Co-Ni-Au-Ga compound Co2NiAu6Ga6 (R3, #146) / vdW-DF-cx (remark: doubtful: it includes the strain energy of another functional's geometry) / ΔE_mix vs. P3m1 CoAu2Ga2 and P3m1 NiAu2Ga2: 3.115 meV atom⁻¹